{"compound": "tetragonal rutile SnO₂", "system": "point defect Al(Sn), overall spin moment 2 μB when the defect charge is +1, 1 μB when it is 0", "method": "HSE06", "remark": "from an extrapolated curve; such values missed their lab check", "relaxation energy in charge state +1, from the equilibrium geometry of charge state 0 [eV]": 1.09, "Huang-Rhys parameter for charge state +1, from the relaxed geometry of charge state 0": 33}